At the r2SCAN+SOC level, Hf2W2C3 [R-3m] shows a density of electronic states g(E) within roughly 0.4 eV on either side of the Fermi level of 0.442 states/eV per atom. According to PBE+D3(BJ), P substituting for Se in Cu3SSe2 [Cmcm] (site fraction 1/12) has a density of electronic states g(E) within roughly 0.4 eV on either side of the Fermi level of 0.375 states/eV per atom.